{"compound": "bare Ir(111)", "system": "W atom (in F4W; bonded to 4 F, and to Ir of the surface) of the adsorbed product of the step WF5* → WF4* + F* (earlier: WF6 dissociates at its bond to F), coverage 0.98 per nm²", "method": "PBEsol ΔSCF on r2SCAN+rVV10 geometries", "remark": "its lab check passed, but had no case like this; its calibration, in a metal, may not carry over; the product may have lower forms; less sure for a transition metal in a compound", "core-level W 4f7/2 binding energy (from the Fermi level, calibrated to one measured line) [eV]": 33.99}
{"compound": "CH3CH(CH3)CH3_ads → CH3C(CH3)CH3_ads + H_ads on silicon-terminated tetragonal WSi2(112)", "method": "harmonic transition-state theory on RPBE//rev-vdW-DF2", "log10 of the backward rate constant in s⁻¹ (300 °C, per site at unit coverages)": -5.7, "log10 of the reaction probability per collision from the gas (300 °C)": -18.7}
{"compound": "gaseous LiMe", "system": "name: methyllithium", "method": "ωB97M-V//ωB97X-D3(BJ)", "C 2p share of the orbital emptied by vertical ionization [%]": 83, "Li 2s share of the orbital emptied by vertical ionization [%]": 7, "C 2s share of the orbital emptied by vertical ionization [%]": 5, "root-mean-square radius of the orbital emptied by vertical ionization [Å]": 1.3}
{"compound": "elementary step CH2C(O)CHCC(C)CC* + * → CHC(O)CHCC(C)CC* + H* on Ru(10-11)", "method": "harmonic transition-state theory on r2SCAN+rVV10//rev-vdW-DF2", "remark": "the same calculation in rev-vdW-DF2 missed its lab check on barriers", "log10 of the forward rate constant in s⁻¹ (200 °C)": 8.6, "log10 of the forward rate constant in s⁻¹ (300 °C)": 9.3, "log10 of the forward rate constant in s⁻¹ (400 °C)": 9.9, "log10 of the backward rate constant in s⁻¹ (300 °C, per site at unit coverages)": 6.9}